MnO6TeZn2 (C2/c, no. 15), at 300 K / r2SCAN+U / lattice heat conductivity 9.0 W m-1 K-1 / lattice thermal conductivity κl in the absence of isotopic disorder 9.0 W m-1 K-1 / phonon thermal conductivity κph in grains of size 100 nm 4.5 W m-1 K-1 / lattice heat diffusivity 3.3 mm²/s / CV 2.68 MJ/(m³ K) / heat-capacity-weighted anharmonic phonon linewidth as a percentage of frequency 1.9
MgNiO2 (magnesium nickel oxide) (P4/mmm, no. 123), at 300 K / r2SCAN+U / lattice heat conductivity 44 W m-1 K-1 / lattice thermal conductivity κl in the absence of isotopic disorder 47 W m-1 K-1 / phonon thermal conductivity κph in grains of size 100 nm 19 W m-1 K-1 / lattice heat diffusivity 13 mm²/s / CV 3.48 MJ/(m³ K) / heat-capacity-weighted anharmonic phonon linewidth as a percentage of frequency 1.0